First-principles data

Ba2Au2GaSn (P2_1/c), (2,2) superlattice by r²SCAN -> mean Sn–neighbor distance (4 nearest neighbors) 2.939 Å, mean Ga–neighbor distance (4 nearest neighbors) 2.834 Å